Within rev-vdW-DF2//r²SCAN+rVV10, PH₃ on the α-cristobalite SiO₂(101) facet with 4.9 Si–H bonds per nm² (coverage 0.61 per nm², intact) (remark: not checked against measurements) is found to have an adsorption energy (negative if bound) of -0.16 eV.
Within rev-vdW-DF2, adsorbed TaBr₅ on Si-terminated TaSi₂(10-12) carrying 6.5 pre-adsorbed I per nm² (1.53 nm² cell) (remark: this method missed its lab check on clean surfaces; the surface itself rearranges; an adsorbed state may be short-lived; the search may have missed a lower arrangement of the layer; the clean surface was searched harder than the layer; it binds differently on the clean surface) is found to have a change in adsorption energy from the clean surface (positive if weaker) of 1.55 eV.
the aqueous-phase process [Au(HSO₄)(OH)(H₂O)₂]⁺ + SO₄²⁻ → [Au(SO₄)₂(H₂O)₂]⁻ + H₂O (ligand, in any protonation state: sulfate) was studied in LC-ωPBE-D3(BJ)/SMD//B3LYP-D4 with no outer waters (remark: the same calculation in ωB97M-V/SMD missed its lab check; the method's mean absolute error on like measurements is 10.4 log units), where its log10 of the binding constant at 25 °C equals 18.3.
Within HSE06, the complex formed by a N atom occupying a P lattice site and a missing P atom in zinc-blende indium phosphide (in its lowest form at each charge) is found to have a slope of the formation energy with tensile biaxial strain in the (001) plane (charge +3, Fermi level at the valence band top, minimum over orientations) of -49 meV/%, a slope of the formation energy with tensile biaxial strain in the (001) plane (charge +3, Fermi level at the valence band top, maximum over orientations) of 4 meV/%, a slope of the formation energy with tensile strain under uniaxial stress along [110] (charge +3, Fermi level at the valence band top, minimum over orientations) of -44 meV/% and a slope of the formation energy with tensile strain under uniaxial stress along [110] (charge +3, Fermi level at the valence band top, maximum over orientations) of 3 meV/%.